DFT results

Calculations on Co1 P1 S1 (space group Pbca) with HSE06+SOC yield an intrinsic a-axis conductivity per unit relaxation time (σ_a/τ) at T = 900 K of 6.8e-05 ×10¹⁸ per Ω m s, a relaxation-time-normalized electrical conductivity of the undoped crystal parallel to the b axis at 900 K of 0.00015 ×10¹⁸ per Ω m s and an intrinsic c-axis conductivity per unit relaxation time (σ_c/τ) at T = 900 K of 0.00010 ×10¹⁸ per Ω m s.